With HSE06 on r2SCAN geometries, we obtain for an O atom (bonded to 1 In, 1 Ga and 1 Zn at 1.78 to 2.09 Å) in amorphous multicomponent oxide with In, Ga and Zn cations in a mole ratio of 1:4:1 (defect-free, quenched sample 5) (remark: such values missed their lab check; a learned potential made the glass) a NQCC C_Q for ¹⁷O of -4.70 MHz.
Calculations on an O atom (bonded to 2 Ga and 1 Zn; 2.58 Å from the defect) at an O vacancy holding two H (charge 0; as two H on metals; the missing O was bonded to 2 Ga and 1 Zn; nearest metals Ga at 1.7 Å, Ga at 2.0 Å, Zn at 2.4 Å, Zn at 3.0 Å and Zn at 3.3 Å) in amorphous Ga-Zn-O with Ga:Zn = 1:1 with HSE06 on r2SCAN geometries (remark: such values missed their lab check; a learned potential made the glass) yield a NQCC C_Q for ¹⁷O of 4.61 MHz.
With LAK on r2SCAN geometries, we obtain for an O atom (bonded to 1 In, 1 Ga and 1 Zn; 3.36 Å from the defect) at an O vacancy with one H 4.3 Å away (charge +1; as H on metal; the missing O was bonded to 3 Ga and 1 Zn; the metals nearest to the vacant site are Ga at 2.1 Å, Zn at 2.2 Å, Ga at 2.4 Å, Ga at 2.5 Å and Ga at 3.1 Å) in amorphous InGaZnO4 of low density (5.53 g/cm³) (remark: such values missed their lab check; a learned potential made the glass; the structure isn't a minimum in HSE06) a NQCC C_Q for ¹⁷O of 3.63 MHz.
With r2SCAN, we obtain for an O atom (bonded to 1 In and 3 Zn at 1.99 to 2.23 Å) in amorphous In-Zn oxide (In:Zn = 1:2) (defect-free, quenched sample 6) (remark: such values missed their lab check; a learned potential made the glass) a NQCC C_Q for ¹⁷O of 4.32 MHz and a quadrupole asymmetry parameter η of 0.14.
With r2SCAN, we obtain for an O atom (bonded to 1 In, 2 Ga and 1 Zn; 3.85 Å from the defect) at interstitial H (charge -1; as a hydroxyl; nearest metals Zn at 2.4 Å, In at 2.6 Å, In at 2.7 Å, In at 3.0 Å and In at 3.3 Å) in amorphous multicomponent oxide with In, Ga and Zn cations in a mole ratio of 4:1:1 (remark: such values missed their lab check; a learned potential made the glass; metals trap two of the electrons, and in HSE06 such forms are almost never as stable as charge +1; includes a lasting rearrangement of the glass) a NQCC C_Q for ¹⁷O of 3.21 MHz and a quadrupole asymmetry parameter η of 0.70.
Calculations on an O atom (bonded to 3 Ga; 2.63 Å from the defect) at an O vacancy holding one H (charge +1; as H on metal; the missing O was bonded to 3 Ga; nearest metals Ga at 1.7 Å, Ga at 2.1 Å, Ga at 2.2 Å, Ga at 3.4 Å and Ga at 3.6 Å) in amorphous In-Ga oxide (In:Ga = 1:5) with LAK on r2SCAN geometries (remark: such values missed their lab check; a learned potential made the glass; the structure isn't a minimum in HSE06) yield a NQCC C_Q for ¹⁷O of 5.39 MHz.
With HSE06 on r2SCAN geometries, we obtain for an O atom (bonded to 1 Ga and 2 Zn; to 1 Ga and 3 Zn without the defect; 2.10 Å from the defect) at an O vacancy (charge +2; the missing O was bonded to 1 Ga and 2 Zn; nearest metals Zn at 2.3 Å, Zn at 2.4 Å, Zn at 2.9 Å, Ga at 3.0 Å and Ga at 3.1 Å) in amorphous multicomponent oxide with In, Ga and Zn cations in a mole ratio of 1:3:6 (remark: such values missed their lab check; a learned potential made the glass; includes a lasting rearrangement of the glass) a NQCC C_Q for ¹⁷O of -4.88 MHz.
With r2SCAN, we obtain for an O atom (bonded to 2 Ga and 2 Zn; to 2 Ga and 1 Zn without the defect; 2.54 Å from the defect) at interstitial H (charge -1; as H on metal; nearest metals Ga at 1.5 Å, Ga at 2.5 Å, Ga at 2.7 Å, In at 2.9 Å and In at 3.2 Å) in amorphous multicomponent oxide with In, Ga and Zn cations in a mole ratio of 2:3:1 (remark: such values missed their lab check; a learned potential made the glass; usually not the lowest form at this charge) a NQCC C_Q for ¹⁷O of -4.49 MHz and a quadrupole asymmetry parameter η of 0.09.
With r2SCAN, we obtain for an O atom (bonded to 2 In and 1 Ga; 3.13 Å from the defect) at an O vacancy holding two H (charge +2; as one H on metal and a hydroxyl; the missing O was bonded to 3 Ga; nearest metals Ga at 2.0 Å, Ga at 2.1 Å, Ga at 2.3 Å, Ga at 2.8 Å and Ga at 3.1 Å) in amorphous In-Ga oxide (In:Ga = 1:2) (remark: such values missed their lab check; a learned potential made the glass) a NQCC C_Q for ¹⁷O of 5.53 MHz and a quadrupole asymmetry parameter η of 0.36.
With r2SCAN, we obtain for an O atom (bonded to 1 Ga and 3 Zn at 1.88 to 2.05 Å) in amorphous In-Ga-Zn oxide (In:Ga:Zn = 3:2:1) (defect-free, quenched sample 8) (remark: such values missed their lab check; a learned potential made the glass) a NQCC C_Q for ¹⁷O of -2.15 MHz and a quadrupole asymmetry parameter η of 0.55.
With HSE06 on r2SCAN geometries, we obtain for an O atom (bonded to 4 In; 2.54 Å from the defect) at an O vacancy (charge 0; the missing O was bonded to 4 In; nearest metals In at 1.7 Å, In at 2.0 Å, In at 2.5 Å, In at 2.9 Å and Zn at 3.7 Å) in amorphous In-Ga-Zn oxide (In:Ga:Zn = 10:1:1) (remark: such values missed their lab check; a learned potential made the glass; the sign means little, as η is near 1) a NQCC C_Q for ¹⁷O of -1.81 MHz.
With r2SCAN, we obtain for an O atom (bonded to 2 In and 2 Zn; 3.48 Å from the defect) at an O vacancy (charge +2; the missing O was bonded to 2 In and 2 Zn; nearest metals In at 2.4 Å, In at 2.5 Å, Zn at 2.5 Å, Zn at 2.9 Å and Zn at 2.9 Å) in amorphous In-Zn oxide (In:Zn = 1:3) (remark: such values missed their lab check; a learned potential made the glass) a NQCC C_Q for ¹⁷O of 4.97 MHz and a quadrupole asymmetry parameter η of 0.17.